Calculated properties

## Sr2Pt3ZnGe4 (space group P-4m2)
r2SCAN meta-GGA results
ħω_p: 4.90 eV
root-mean-square Fermi velocity: 6.72 ×10⁵ m/s
ρλ: 14.4 ×10⁻¹⁶ Ω m²
plasma frequency along the direction where it is lowest: 3.59 eV
highest plasma frequency ωp in any direction: 5.44 eV
product of resistivity and electron mean free path along the most favourable axis: 11.8 ×10⁻¹⁶ Ω m²

## C12H8Cl2O9Pb2S2 (space group P-1)
r2SCAN+rVV10 results
hole density-of-states effective mass: 4.4 m₀
effective density of states in the valence band at room temperature: 2.3e+20 cm^-3
energy separation ΔE to the next valence band: 0.07 eV